Calculated properties

* Y2MoO2 in I4/mmm: r2SCAN meta-GGA (remark: not the ground state) min. optical phonon freq. at Γ (imag. as negative) 91.10 cm-1
* Sr2TlIO6 in R3: r2SCAN meta-GGA (remark: doubtful: two programs disagree under PBEsol) directional harmonic mean hole mass ⟨1/mh*⟩⁻¹ 3.274 m_e
* LaNiPdAs2 in I-4m2, under biaxial strain of +1.5% in the (110) plane: DFT-LDA density of states within about 0.2 eV of the Fermi energy 0.417 states/eV per atom
* ZrSeTe in C2/m, [100] axis strained uniaxially by -1.6%: r²SCAN+rVV10 min. optical phonon freq. at Γ (imag. as negative) 65.21 cm-1
* AuAg2Zn in I4/mmm, with the lattice vectors of AuCu2Zn: r2SCAN meta-GGA basal-plane resistivity due to electron-phonon scattering at 300 K 2.582 μΩ·cm, e-ph resistivity at 300 K (I ∥ c) 2.677 μΩ·cm, electron-phonon coupling strength λ 0.195, electron mean free path at 300 K 31.51 nm
* La5YAu4Ag2 in I4mm: PET-OMat-S (machine-learned potential) atomic volume 26.9 Å3/atom
* MgTiZn6 in P4/mmm: PET-OMat-S (machine-learned potential) (remark: without LO-TO splitting) highest-frequency Γ mode without LO–TO splitting 255 cm-1
* ordered Ca2ZnSb0.5As0.5Bi in Cm: HSE06 hybrid DFT computed band-gap energy 0.74 eV
* TiPtSi in F-43m, under biaxial strain of -0.5% in the (001) plane: PET-MAD-S 1.6 (machine-learned potential) atomic volume 16.8 Å3/atom
* Cu2ZnHfS4 in I-42m, under biaxial strain of -0.8% in the (001) plane: GGA-PBEsol computed smallest direct gap 1.255 eV
* Cd4LaY in F-43m, on the lattice of Mg4LaY: r2SCAN meta-GGA density of states within about 0.2 eV of the Fermi energy 0.835 states/eV per atom
* ordered GaP0.4As0.6 in I-4m2: PET-OMAD-S (machine-learned potential) G_VRH 40.02 GPa, Young's modulus (Voigt–Reuss–Hill average) 100.6 GPa, elastic modulus C11 130.2 GPa, elastic modulus C12 26.35 GPa, elastic modulus C13 51.15 GPa, elastic modulus C33 103.4 GPa
* K2PdF3Br in Amm2: HSE06 hybrid DFT computed band-gap energy 2.66 eV
* MgZr3 in Pmmn: GGA-PBEsol formation energy per atom 0.04 eV/atom
* ordered Hg0.125Zn0.875S0.5Se0.5 in P3m1: DFT-LDA atomic volume 20.9 Å3/atom
* SrPd2In in P63/mmc, -1% uniaxial strain along [11-20]: r2SCAN meta-GGA atomic volume 23.7 Å3/atom
* Cd6TeSe5 in Cm: SCAN+rVV10 (remark: doubtful: it includes the strain energy of another functional's geometry) formation energy per atom -0.62 eV/atom
* ScInCdSe3 in Cmcm: MACE-MPA-0 (machine-learned potential) formation energy per atom -0.91 eV/atom
* SrAgBi in I41md: HSE06 hybrid DFT computed band-gap energy 0.00 eV
* SrMg2N2 in P-3m1, +2% biaxial strain in the (0001) plane: TPSS computed band-gap energy 1.78 eV
* PbCdSnTe3 in Imm2: MACE-MPA-0 (machine-learned potential) formation energy per atom -0.35 eV/atom
* Sr4SbBiO in I4mm: GGA-PBEsol (remark: doubtful) average lattice thermal conductivity at 300 K 2.075 W/(m K), lattice thermal conductivity perpendicular to the c axis at 300 K 2.490 W/(m K), lattice thermal conductivity κL along c at 300 K 1.247 W/(m K), mean phonon thermal conductivity κph at 300 K, excluding phonon-isotope scattering 2.080 W/(m K)
* YNbSe4 in C2/c, under biaxial strain of +2% in the (010) plane: PET-MAD-S 1.6 (machine-learned potential) strain energy 7.369 meV per atom, ⟨σ∥⟩ (tension positive) 2.354 GPa
* ZnRh2In in Fm-3m, with the lattice vectors of LiRh2In: r2SCAN meta-GGA average nearest-neighbor distance 2.676 Å, ⟨dNN⟩ (Zn site, 8-fold coordination) 2.676 Å